Simulation summary

formula & symmetry & method & remark & computed smallest direct gap [eV] \\
\hline
MgZnIn4O8 & F-43m & PBE0@PBE & - & 3.659 \\
PbSnTe$_{2}$ & R$\bar{3}$m, No. 166 & PBEsol+SOC & doubtful: the gap is so narrow that the bands may be crossed or inverted & 0.134 \\